With r²SCAN0, we obtain for AlGaP2Se8 (No. 5) a computed largest eigenvalue gap in the neighborhood of the Fermi level of 2.644 eV and a computed electronic gap between occupied and empty levels of 2.644 eV. Calculations on a neutral vacant Ba site (VBa) in BaZrO3 (BZO) (No. 123) (+1.5% biaxial strain in the (001) plane, 30-atom supercell) with WC (remark: doubtful: the moment doesn't fit the electron count, so bands are partly filled on this k-mesh) yield a computed largest eigenvalue gap in the neighborhood of the Fermi level of 3.029 eV and a computed electronic gap between occupied and empty levels of 0.000 eV. When undoped BaZrO3 (cubic perovskite, Pm-3m) is measured, the band gap is 5.3 eV.